Formula & Space group & Case & Functional & Remark & Result \\
\hline
monoclinic Pd$_{3}$CoPtNi$_{5}$ & Pm & (001)-plane biaxial strain: +3% & DFT (PBEsol) & - & net magnetic moment μ 0.67 Bohr magnetons per atom \\
Nb4TiC3 & P63/mmc & - & r2SCAN meta-GGA & - & mean atomic volume 13.3 Å³/atom \\
tetragonal NpAu$_{2}$Ge$_{2}$ & I4/mmm & ε_[100] = +0.75%, uniaxial & DFT (PBEsol) & not the ground state & spin polarization P close to the Fermi level 85.04 %; maximum spin magnetic moment on a single atom 3.818 Bohr magnetons; elastic strain energy -0.080 meV per atom; applied uniaxial stress (σ > 0 for tension) 0.471 GPa \\
trigonal Cd$_{2}$Zn$_{4}$S$_{5}$Te & P3 & (0001)-plane biaxial strain: -1.5% & r2SCAN meta-GGA & - & out-of-plane strain normal to (0001) 1.008 % \\
rhombohedral Ag$_{6}$Cu & R$\bar{3}$ & - & GFN1-xTB (tight binding) & - & bulk elastic modulus 109 GPa \\
rhombohedral Ta$_{3}$Mo$_{4}$ & R3m & - & rSCAN & doubtful: it includes the strain energy of another functional's geometry & structural energy difference relative to the I4/mmm form 58.80 meV per atom \\
triclinic CoMn$_{2}$NbO$_{6}$ & P1 & - & HSE06 hybrid DFT & - & bulk elastic modulus 154 GPa \\
orthorhombic LaZnAg$_{3}$Si$_{2}$ & Amm2 & - & DFT (PBEsol) & - & mean atomic volume 18.0 Å³/atom \\
tetragonal TiSiSe & P4/nmm & - & DFT (PBEsol) & without LO-TO splitting & highest optical phonon frequency at Γ 403 1/cm \\
tetragonal SrSc$_{2}$HfO$_{6}$ & P4/mmm & - & r2SCAN meta-GGA & - & mean atomic volume 12.6 Å³/atom \\
cubic BaCa$_{3}$O$_{4}$ & Pm$\bar{3}$m & - & PBEsol+D3 & - & Poisson's ratio from the Hill-averaged bulk and shear moduli 0.244; longitudinal sound velocity v$_{l}$ (polycrystalline) 6.661 km s⁻¹; v$_{t}$ (polycrystal) 3.874 km s⁻¹; Θ$_{D}$ (elastic) 511.9 K \\
Hf2ZrSiO8 & P-42m & on the lattice of Hf2ZrTiO8 & DFT (PBEsol) & doubtful & directionally averaged hole effective mass (harmonic mean) 2.805 mₑ \\
MnAuPd & I4mm & - & DFT-LDA & not the ground state & net magnetic moment μ 1.33 Bohr magnetons per atom \\
Y₂SiCrO₈ & I4̄ & lattice parameters set to Y₂SiMoO₈ values & HSE06 hybrid DFT & - & CBM effective mass 2.91 mₑ \\
monoclinic InAl$_{2}$BP$_{4}$ & Cm & - & HSE06@PBE & - & theoretical minimum vertical band gap 1.202 eV \\
NaMnPO5 & P-1 & +3% shear strain between [001] and [010] & PBEsol+DMFT & - & largest long-lived d-shell local moment in the paramagnetic state 2.887 Bohr magnetons; maximum equal-time d-shell moment 3.085 Bohr magnetons \\
tetragonal YCdAsO & P4/nmm & - & TASK & doubtful & CBM effective mass 1.63 mₑ \\
tetragonal Ca$_{5}$Bi$_{2}$O$_{2}$ & P4/mmm & (001)-plane biaxial strain: +3.6% & HSE06 hybrid DFT & - & unit cell dimension a 4.962 angstrom; unit-cell edge length c 9.373 angstrom; mass density 4.679 g/cm³; average nearest-neighbour interatomic distance 2.612 angstrom; shortest Ca–neighbor distance in the first coordination shell 2.242 angstrom; distance from calcium to the furthest atom in its first coordination sphere 2.506 angstrom \\
tetragonal Ba$_{2}$NbO$_{4}$ & I4/mmm & - & r2SCAN meta-GGA & - & density of states within about 0.2 eV of the Fermi energy 0.393 states/eV per atom \\
rhombohedral Hg$_{4}$SnS$_{4}$Te & R3m & - & DFT (PBEsol) & - & ΔE$_{f}$ -0.12 eV/atom \\
tetragonal ZnTaNi$_{2}$ & P4/mmm & - & LDA (VWN) & doubtful & ⟨v$_{F}$⟩ 4.111 10⁵ m/s \\
Au3CuSn3 & R-3 & - & DFT (PBEsol) & - & density of states within about 0.4 eV of the Fermi energy 0.339 states/eV per atom \\
tetragonal CuFeBi & P4/nmm & ε_[001] = +0.8%, uniaxial & HISS & - & net magnetic moment μ 0.91 Bohr magnetons per atom \\
monoclinic Ti$_{2}$NbTe$_{4}$ & C2/m & - & TM & - & theoretical band-gap energy 0.00 eV \\
cubic Hf$_{2}$Zr$_{6}$ON & Fm$\bar{3}$m & ε_[110] = +0.5%, uniaxial & SevenNet-0 (machine-learned potential) & - & elastic strain energy 0.160 meV per atom; applied uniaxial stress (σ > 0 for tension) 0.555 GPa \\
tetragonal In$_{2}$ScAl$_{2}$N$_{5}$ & I$\bar{4}$m2 & using the In$_{2}$GaAl$_{2}$N$_{5}$ cell parameters & vdW-DF-cx & - & theoretical minimum vertical band gap 1.456 eV \\
tetragonal NbAu & P4/mmm & - & r2SCAN meta-GGA & - & mean atomic volume 17.4 Å³/atom \\
rhombohedral Zr$_{3}$TaC$_{2}$N$_{2}$ & R$\bar{3}$m & (0001)-plane biaxial strain: +1% & PET-OMat-S (machine-learned potential) & - & mean atomic volume 12.3 Å³/atom \\
trigonal PbMn$_{2}$F$_{6}$ & P$\bar{3}$1m & ferromagnetic (11$\bar{2}$0) planes stacked antiferromagnetically & optB88-vdW & - & theoretical band-gap energy 2.20 eV \\
tetragonal Sc$_{2}$CoGa & P4/mmm & - & DFT-LDA & - & mean atomic volume 15.8 Å³/atom \\
tetragonal Nb$_{5}$MnRh$_{4}$ & P4/mmm & - & DFT-LDA & - & density of states within about 0.2 eV of the Fermi energy 0.854 states/eV per atom \\
tetragonal InRuNi$_{2}$C & P4/mmm & - & HSE06 hybrid DFT & without LO-TO splitting & highest optical phonon frequency at Γ 526 1/cm \\